Calculated properties

* Mo3ZrCr4N8 in Cm, uniaxial strain ε = -2.4% along [010]: PET-OMat-S (machine-learned potential) strain energy 6.132 meV atom⁻¹, uniaxial tensile stress (negative in compression) -8.815 GPa
* ordered Hf0.5Zr0.5S2 in R-3m: GGA-PBEsol formation energy per atom -1.36 eV atom⁻¹
* GeBiTe2 in C2/m: GGA-PBE (remark: doubtful) mean atomic volume 31.1 Å³/atom
* VZr3C4 in Pm-3m: PET-OMat-S (machine-learned potential) formation energy per atom -0.67 eV atom⁻¹
* L12 SnPt3 in Pm-3m: PET-MAD-S 1.6 (machine-learned potential) polycrystalline longitudinal sound velocity 3.666 km/s, transverse elastic wave velocity in the polycrystal 1.643 km/s, Debye temperature derived from elastic moduli 218.0 K
* Ni3Co in I4/mmm, +3% [001] uniaxial strain, lateral dimensions fixed: GGA-PBEsol average nearest-neighbor distance 2.446 Å, shortest center-to-vertex distance in the Co coordination polyhedron 2.446 Å, d_max from Co to its first coordination shell 2.493 Å
* 2H-GaP: GGA-PBE lowest zone-centre optic mode frequency (negative when imaginary) 77.74 1/cm
* Li2MnF4 in Cmmm: MACE-MPA-0 (machine-learned potential) mean atomic volume 12.2 Å³/atom